First-principles data

Within r2SCAN+U, at the excited state's structure, Gd7LuSi6O24 (R3) is found to have an E_CBM − E(Ce³⁺ 5d) of 0.73 eV.
Within PBEsol, at the excited state's structure, KYSiS4 (P21) is found to have an E_CBM − E(Ce³⁺ 5d) of 0.55 eV.
Within PBEsol, at the excited state's structure, LaOI (P4/nmm) is found to have an E_CBM − E(Ce³⁺ 5d) of 0.48 eV.
Within r2SCAN+U, at the excited state's structure, LiGd2SiB3O10 (P21) is found to have an E_CBM − E(Ce³⁺ 5d) of 0.79 eV.
Within r2SCAN+U, at the excited state's structure, SrGd3YSi3O13 (P63) is found to have an E_CBM − E(Ce³⁺ 5d) of 0.76 eV.
LaLuSiO5 (P21/c) was studied in r2SCAN+U, at the excited state's structure, where its E_CBM − E(Ce³⁺ 5d) equals 0.61 eV.
Within r2SCAN+U, at the excited state's structure, La7Gd9Si8O40 (P1) is found to have an E_CBM − E(Ce³⁺ 5d) of 0.73 eV.
CaGd2Al4SiO12 (I41/acd) was studied in PBEsol, at the excited state's structure, where its E_CBM − E(Ce³⁺ 5d) equals 0.78 eV.
Within r2SCAN+U, at the excited state's structure, YOI (P4/nmm) is found to have an E_CBM − E(Ce³⁺ 5d) of 0.54 eV.